{"formula": "orthorhombic Ni₂Si", "sg": "Pnma", "case": "carbon at an interstitial site, C in its ground-state site, adjacent to 2 Si and 4 Ni, diamond as the carbon reference state", "xc": "DFT-r2SCAN", "remark": "not checked against measurements", "dissolution energy neglecting zero-point vibrations [eV]": 2.80}
{"formula": "amorphous SiO₂ with one added Pb atom", "case": "charge state 0, averaged over the lowest-energy site in each cell", "xc": "PBEsol on r2SCAN geometries", "remark": "not checked against measurements; a learned potential made the glass", "solution energy with bulk lead as the reference state [eV]": 2.79, "dissolution energy with respect to a free Pb atom [eV]": -0.56}
{"formula": "amorphous phase of Al₂O₃", "case": "one H2 molecule, lowest-energy site in one cell, centered 2.5 Å from the nearest atom of the pristine glass, shortest contact H–O 2.28 Å", "xc": "r2SCAN on r2SCAN+rVV10 geometries", "remark": "not checked against measurements; a learned potential made the glass", "dissolution energy (referenced to the free gas, negative if favorable) [eV]": 0.29}
{"formula": "cubic Mo", "sg": "Im3̄m", "case": "substitutional niobium atom", "xc": "PBEsol on r2SCAN geometries", "remark": "not checked against measurements", "impurity formation energy of Nb with μ_Nb = E_bulk(Nb) [eV]": -0.37}
{"formula": "amorphous phase of Nb₂O₅", "case": "one Ne atom, lowest-energy site in one cell, centered 2.75 Å from the nearest atom of the pristine glass, shortest contact Ne–O 2.81 Å", "xc": "rev-vdW-DF2 on r2SCAN+rVV10 geometries", "remark": "not checked against measurements; a learned potential made the glass", "dissolution energy (referenced to the free gas, negative if favorable) [eV]": -0.04}
{"formula": "Ni3Si", "sg": "Pm-3m", "case": "B trapped at a vacancy of Ni, B next to 8 Ni and 4 Si, including the vacancy's formation, B taken from B2H6 with release of H2, removed Ni referred to the pure element", "xc": "DFT-r2SCAN", "remark": "not checked against measurements", "dissolution energy neglecting zero-point vibrations [eV]": 1.16, "heat of solution with zero-point correction [eV]": 0.76}
{"formula": "hexagonal MoC", "sg": "P6̄m2", "case": "molybdenum-site cobalt, rich limits from the elemental reference phases or the onset of spontaneous vacancy formation, neglecting secondary compound phases", "xc": "PBEsol on r2SCAN geometries", "remark": "not checked against measurements", "defect formation energy of dissolved Co, Mo-rich chemical potentials, bulk Co reference [eV]": 2.36, "defect formation energy of dissolved Co, C-rich chemical potentials, bulk Co reference [eV]": 1.91}
{"formula": "Nb", "sg": "Im-3m", "case": "Si on Nb's site", "xc": "DFT-r2SCAN", "remark": "not checked against measurements", "impurity formation energy of Si with μ_Si = E_bulk(Si) [eV]": -1.18}
{"formula": "tetragonal WSi₂", "sg": "I4/mmm", "case": "tungsten-site indium, rich limits from the elemental reference phases or the onset of spontaneous vacancy formation, neglecting secondary compound phases", "xc": "optB86b-vdW on r2SCAN geometries", "remark": "not checked against measurements; may not be converged with the cell's size", "defect formation energy of dissolved In, W-rich chemical potentials, bulk In reference [eV]": 5.14, "defect formation energy of dissolved In, Si-rich chemical potentials, bulk In reference [eV]": 4.22}
{"formula": "sp²-bonded a-BN", "case": "one Ar atom, lowest-energy site in one cell, centered 2.85 Å from the nearest atom of the pristine glass, shortest contact Ar–B 3.09 Å", "xc": "r2SCAN+rVV10", "remark": "not checked against measurements; the glass is a bond-switching model; bonds of the glass change; counted from a lower form of the glass", "dissolution energy (referenced to the free gas, negative if favorable) [eV]": -0.23, "solution-energy zero-point correction ΔE_ZPE [eV]": 0.02}
{"formula": "hexagonal MoP", "sg": "P6̄m2", "case": "molybdenum-site cobalt, rich limits from the elemental reference phases or the onset of spontaneous vacancy formation, neglecting secondary compound phases", "xc": "RPBE on r2SCAN geometries", "remark": "not checked against measurements", "defect formation energy of dissolved Co, Mo-rich chemical potentials, bulk Co reference [eV]": 1.44, "defect formation energy of dissolved Co, P-rich chemical potentials, bulk Co reference [eV]": 0.18}
{"formula": "organosilicate glass (SiCOH) with one methyl group to three Si (modelled as Si30C10O55H30)", "case": "one Kr atom, at one cell's lowest site, centred 3.23 Å from the nearest atom of the undisturbed glass, closest contact Kr to H 3.25 Å", "xc": "rev-vdW-DF2 on r2SCAN+rVV10 geometries", "remark": "not checked against measurements; the glass is a bond-switching model", "dissolution energy (referenced to the free gas, negative if favorable) [eV]": -0.28}
{"formula": "La_i in a-C:H with 36 at.% H", "case": "charge state 0, averaged over the lowest-energy site in each cell", "xc": "DD-PBE0 on r2SCAN geometries", "remark": "not checked against measurements; the glass is a bond-switching model; the glass settled further in some cells", "dissolution energy with respect to a free La atom [eV]": -3.22}
{"formula": "amorphous La₂Hf₂O₇ with one added Cu atom", "case": "q = +1, EF = Eg/2 above the VBM, average of the lowest-energy sites of all cells", "xc": "DFT-r2SCAN", "remark": "not checked against measurements; a learned potential made the glass", "solution energy with bulk copper as the reference state [eV]": 0.90, "dissolution energy with respect to a free Cu atom [eV]": -3.00}
{"formula": "SiO₂ in a low-density amorphous state", "case": "one CO2 molecule, lowest-energy site in one cell, centered 2.93 Å from the nearest atom of the pristine glass, shortest contact C–O 2.94 Å", "xc": "r2SCAN on r2SCAN+rVV10 geometries", "remark": "not checked against measurements; the glass is a bond-switching model", "dissolution energy (referenced to the free gas, negative if favorable) [eV]": -0.20}
{"formula": "tetragonal Ti₂N", "sg": "P4₂/mnm", "case": "nitrogen-site silicon", "xc": "PBEsol on r2SCAN geometries", "remark": "not checked against measurements", "Si impurity formation energy, referenced to bulk Si and N₂ [eV]": 5.59}